formula	symmetry	system	method	remark	surface formation energy [J m⁻²]
orthorhombic perovskite barium zirconium sulfide(100) surface	-	t_film = 14.2 Å	r²SCAN	-	0.57
rhombohedral GaBSb2(11-20) surface	R3m	t_film = 4.0 Å	GGA-PBE	-	0.35
β-Nb2N	P-31m	(11-20) surface, 7.8 Å film	GGA-PBE	-	2.90
rhombohedral NaBiF4 (sodium bismuth fluoride)	R-3m	(11-20) face, t_film = 4.1 Å	GGA-PBE	-	0.21
PtPd2Ni3Si3	Amm2	(010) surface, 21.0 Å film	MACE-MPA-0 (machine-learned potential)	-	1.66
trigonal AgAl(10-10) surface	P-3m1	t_film = 10.3 Å	WC	doubtful: it includes the strain energy of another functional's geometry	1.01
orthorhombic CsO3Cl(100) surface	Pmn21	t_film = 13.1 Å	GGA-PBEsol	doubtful: it includes the strain energy of another functional's geometry	0.14
orthorhombic CoAgSn2(010) surface	Pmn21	t_film = 13.8 Å	PET-OMat-S (machine-learned potential)	-	0.52
Cu3Al	P21/m	(010) surface, 5.4 Å film	PET-OMAD-S (machine-learned potential)	-	1.72
anticotunnite sodium sulfide(001) surface	-	t_film = 4.2 Å	RPBE	doubtful: it includes the strain energy of another functional's geometry	0.26
rhombohedral AlNbN2(11-20) surface	R-3m	t_film = 8.7 Å	r2SCAN+rVV10	doubtful: it includes the strain energy of another functional's geometry	3.01
InAlPBi	R3m	(11-20) surface, 6.5 Å film	SevenNet-0 (machine-learned potential)	-	0.39